First-principles data

- calcium monosilicide in Cmcm, V_CaV_Si: PBEsol (remark: the same calculation in r2SCAN missed its lab check on diffusion in compounds) effective defect formation energy in the stoichiometric compound at 300 °C 2.51 eV
- NiAl in Pm-3m, interstitial Al: PBEsol (remark: not checked against measurements; its lowest form is Al on Ni's site plus Ni interstitial) effective defect formation energy in the stoichiometric compound at 300 °C 5.41 eV, Eb (Al on Ni's site and Ni interstitial, > 0 is attractive) 0.59 eV
- Al-Mo compound Al8Mo3 in C2/m, interstitial Al, β = 101°: RPBE (remark: not checked against measurements) effective defect formation energy in the stoichiometric compound at 300 °C 3.64 eV
- Si adatom on the Hf/Si-terminated (001) surface of FeB-type HfSi, without reconstruction, thermodynamically most stable termination: r2SCAN (remark: not checked against measurements; this ideal face wouldn't be stable in equilibrium) effective formation energy (stoichiometric bulk reference, 300 °C) -0.41 eV
- Rh adatom on RhSi(111) (B20 structure, Si-terminated), without reconstruction, thermodynamically most stable termination: r2SCAN (remark: not checked against measurements; uses lower magnetic states in which it wasn't relaxed; this ideal face wouldn't be stable in equilibrium) effective formation energy (stoichiometric bulk reference, 300 °C) 0.04 eV
- the Lu adatom on Lu-terminated CrB-type LuSi(010), ideal cut, lowest-energy termination: r2SCAN (remark: not checked against measurements; uses lower magnetic states in which it wasn't relaxed; this ideal face wouldn't be stable in equilibrium) effective formation energy (stoichiometric bulk reference, 300 °C) 2.38 eV
- Al vacancy on the Al-terminated (112) surface of I4/mmm Al4Ca, without reconstruction, thermodynamically most stable termination: r2SCAN (remark: not checked against measurements; uses lower magnetic states in which it wasn't relaxed) effective formation energy (stoichiometric bulk reference, 300 °C) 0.87 eV
- the Hf vacancy on Al-terminated D022 Al3Hf(112), top atoms shifted to the lowest form found in the cut's own cell: RPBE (remark: not checked against measurements) effective formation energy (stoichiometric bulk reference, 300 °C) 0.09 eV